Crystal & Space group & System & Functional & Redness a* & Yellowness b* & Chroma C* & Share of sunlight that a flat surface absorbs [%] & Transmittance of daylight through a film 10 nm thick [%] & Width of the hyperbolic range of photon energy [eV] \\
\hline
Cu2KS2 & Pnnm & wavelength: 633, thickness: 10 & r2SCAN & 33 & 42 & 53 & 63 & 94 & 1.93 \\